DFT results

Task: estimate the PBEsol result for YTh3P8 [Pm] (remark: doubtful: the cell and its end members may not have kept one structure).
Answer: alloy formation enthalpy from the Pnma parent compounds ThP₂ and YP₂ 18.85 meV/atom